First-principles data

- melt-quenched amorphous InGaZnO4 (quench rate 270 K/ps), O atom (bonded to 2 In and 1 Ga; to 3 In and 1 Ga without the defect; 2.29 Å from the defect) at an O vacancy (charge 0; the missing O was bonded to 1 In and 2 Ga; nearest metals Ga at 1.7 Å, In at 2.0 Å, Ga at 2.1 Å, Ga at 3.0 Å and Zn at 3.3 Å): r2SCAN meta-GGA (remark: not checked against measurements; a learned potential made the glass; with the core hole its sign may differ) initial-state O 1s binding-energy shift (relative to its element's mean in the defect-free film) -0.39 eV, initial-state O 1s binding-energy shift (relative to the same atom without the defect) 0.28 eV